Calculated properties

reaction of the F⁻ anion with the silicon nitride model compound Si(NH2)3-NH2 to break the Si–N bond under aqueous conditions, 4 additional explicit water molecules, 1 M etchant, associative mechanism; ωB97M-V/SMD//B3LYP-D4 (remark: this method missed its lab check; ωB97M-V's Si-N barriers are far below those from measured etch rates); largest free energy barrier at 25 °C measured from the reactants or any preceding minimum 52.9 kJ mol⁻¹; log₁₀(k_TST/s⁻¹) per bond (25 °C, [etchant] = 1 M) 3.5; base-10 logarithm of the second-order rate constant per bond in L/(mol·s) from the Eyring equation at 25 °C and infinite dilution 3.5
the aqueous oxidation of the Si-Si bond of SiH(NH2)2-SiH3 (a cluster model of silicon-rich nitride) by H2O2, 3 further explicit waters, etchant at 1 mol/L, an alternative to the lowest path found, multistep oxidation; DLPNO-CCSD(T)/CBS//B3LYP-D4 plus ωB97M-V/SMD solvation (remark: this method missed its lab check); largest free energy barrier at 25 °C measured from the reactants or any preceding minimum 81.6 kJ mol⁻¹
hydrolysis of the Si–Ge bond in the SiGe cluster model Si(GeH3)(OH)2-GeH3 by H2O in aqueous solution, +6 explicit H2O, pure H2O, direct, no adduct, not the lowest path found; PBE0-D3(BJ)/SMD//B3LYP-D4 (remark: this method missed its lab check; ωB97M-V's barriers for Ge and SiGe are far above those from measured etch rates); largest free energy barrier at 25 °C measured from the reactants or any preceding minimum 68.9 kJ mol⁻¹
aqueous oxidation of the Si-Si bond of SiH(OSiH3)(SiH3)-SiH3 (a cluster model of silicon's native oxide) by H2O2 with F⁻, multi-step oxidation pathway, 3 extra explicit waters, 1 mol L⁻¹ pre-associated etchant; PBE0-D3(BJ)/SMD//B3LYP-D4 (remark: this method missed its lab check); largest free energy barrier at 25 °C measured from the reactants or any preceding minimum 70.5 kJ mol⁻¹; log10 of the per-bond transition state theory rate in s⁻¹ at 25 °C with 1 M preformed etchant complex 0.4
the aqueous cleavage of the Si-O bond of Si(OH)3-OSi(OH)3 (a cluster model of SiO2) by H3PO4, 3 further explicit waters, etchant at 1 mol/L, associative path; r2SCAN-D4/SMD//B3LYP-D4 (remark: this method missed its lab check); largest free energy barrier at 25 °C measured from the reactants or any preceding minimum 76.6 kJ mol⁻¹; log₁₀(k_TST/s⁻¹) per bond (25 °C, [etchant] = 1 M) -0.6
Si–H hydrolysis of SiF3-H (aqueous, H3PO4-assisted), 3 additional explicit water molecules, 1 M etchant, associative mechanism; PBE0-D3(BJ)/SMD//B3LYP-D4 (remark: this method missed its lab check); largest free energy barrier at 25 °C measured from the reactants or any preceding minimum 63.9 kJ mol⁻¹; log₁₀(k_TST/s⁻¹) per bond (25 °C, [etchant] = 1 M) 1.6
Ge-H cleavage, Ge(SiH3)3-H cluster for SiGe, OH⁻ with N(CH3)4⁺, aqueous, 3 more waters included explicitly, 1 mol dm⁻³ etchant with its components already associated, proceeds directly with no adduct; r2SCAN-D4/SMD//B3LYP-D4 (remark: this method missed its lab check; rough, as its top isn't a saddle; ωB97M-V's barriers for Ge and SiGe are far above those from measured etch rates); largest free energy barrier at 25 °C measured from the reactants or any preceding minimum 120.5 kJ mol⁻¹; log10 of the per-bond transition state theory rate in s⁻¹ at 25 °C with 1 M preformed etchant complex -8.3
reaction of H3O⁺(aq) with the SnO model cluster Sn(OH)-OSnOH that hydrolyzes the Sn–O bond, reactants plus 3 explicit H2O, etchant conc. 1 M, hydrolysis route; ωB97M-V/C-PCM//B3LYP-D4 (remark: this method missed its lab check; rough, as its top isn't a saddle; the metal has fewer neighbors than in many solids, so may react far more easily than its film; the metal may hold too few waters; ωB97M-V's barriers on metals are below measured ones; forms with a further bridge, which can be much lower, were left out); largest free energy barrier at 25 °C measured from the reactants or any preceding minimum 39.8 kJ mol⁻¹; log₁₀(k_TST/s⁻¹) per bond (25 °C, [etchant] = 1 M) 5.8
the aqueous cleavage of the Si-N bond of Si(NH2)2-NH in the ring Si(NH2)2NH(SiH2NH)3 (a cluster model of silicon nitride) by F⁻, 3 further explicit waters, etchant at 1 mol/L, associative path; r2SCAN-D4/SMD//B3LYP-D4 (remark: this method missed its lab check; ωB97M-V's Si-N barriers are far below those from measured etch rates); largest free energy barrier at 25 °C measured from the reactants or any preceding minimum 74.8 kJ mol⁻¹; log₁₀(k_TST/s⁻¹) per bond (25 °C, [etchant] = 1 M) -0.3
aqueous cleavage of the Ge-Ge bond of Ge(OH)2-Ge on an edge of a ten-atom cage cut from germanium and capped with H, as on a (100) face (a cluster model of germanium) by F⁻, 3 additional explicit water molecules, 1 M etchant, associative mechanism; LC-ωPBE-D3(BJ)/SMD//B3LYP-D4 (remark: this method missed its lab check; ωB97M-V's barriers for Ge and SiGe are far above those from measured etch rates); largest free energy barrier at 25 °C measured from the reactants or any preceding minimum 137.9 kJ mol⁻¹; log₁₀(k_TST/s⁻¹) per bond (25 °C, [etchant] = 1 M) -11.4